First-principles data

Task: estimate the r2SCAN result for In incorporated on the Ru sublattice in CsCl-type ruthenium aluminide (1/16 substitution).
Answer: DOS near E_F (about ±0.4 eV) 0.620 states/eV per atom

Q: What does HSE06 give for Pb incorporated on the Ag sublattice (next to 4 Ag, 5 Co and 3 Cu) in Cu3Ag2Co2 [Cm] (1/10 substitution)?
A: The DOS near E_F (about ±0.4 eV) is 0.251 states/eV per atom.